Simulation summary

In3AsSb2 (Cm)
functional: r2SCAN
density of states within about 0.4 eV of the Fermi energy: 0.356 states/eV per atom

hcp Ni (P63/mmc), Ir substituting for Ni, 6.25% Ir
functional: WC
density of states within about 0.4 eV of the Fermi energy: 1.651 states/eV per atom
DOS spin polarization near E_F: -55.02 %
total spin moment per cell: 9.677 μB
largest local magnetic moment (spin contribution): 0.707 μB

Mo2RuNiSi2 (R3m), neutral Ru vacancy, 24-atom cell
functional: BEEF-vdW
density of states within about 0.4 eV of the Fermi energy: 0.772 states/eV per atom
total spin moment per cell: 0.001 μB
largest local magnetic moment (spin contribution): 0.000 μB

Ge2Si13C (Cm), neutral Si vacancy (site 2 of 13), 32-atom cell
functional: GFN1-xTB (tight binding)
density of states within about 0.4 eV of the Fermi energy: 0.350 states/eV per atom